Calculated properties

compound  space group  case  theory  ⁶⁹Ga quadrupole coupling constant [MHz]  spin density integrated over the atom's Voronoi cell [electrons]
GaN  -  Sc(Ga)-Mn(Ga) pair, charge -1, spin 5/2, about Cs symmetry, nucleus: Ga with 4 N at 1.91 to 1.96 Å, 3.21 Å from the atom with the most spin, mean of 4 alike  r2SCAN on HSE06 geometries  -10.7  0.010
beta-Ga₂O₃  C2/m, No. 12  Zn(Ga)-Ge(Ga) pair, charge +1, spin 1/2, on the Ga site with 4 O at a mean 1.84 Å and the Ga site with 4 O at a mean 1.84 Å, about C1 symmetry, nucleus: Ga with 4 O at 1.81 to 1.91 Å, 1.91 Å from the atom with the most spin  DD-PBE0 on HSE06 geometries  30.4  -0.006